{"formula": "MgRe2N4", "sg": "Pnnm", "xc": "r2SCAN", "average volume per atom [Å³/atom]": 10.7}